Calculated properties

HSEsol run on MoV3 in #63, (110) surface, 4.9 Å film (remark: doubtful: it includes the strain energy of another functional's geometry) finished: surface energy per unit area = 3.09 J m⁻²
HISS+SOC run on bismuth orthoniobate in #15, (010) surface, 11.2 Å film (remark: doubtful: it includes the strain energy of another functional's geometry) finished: surface energy per unit area = 0.83 J m⁻²
vdW-DF-cx run on Ir2CaB2 in #70, (010) surface, 9.2 Å film (remark: doubtful: it includes the strain energy of another functional's geometry) finished: surface energy per unit area = 2.28 J m⁻²
PBEsol run on Au5Pd7 in #12, (100) surface, 19.2 Å film finished: surface energy per unit area = 1.51 J m⁻²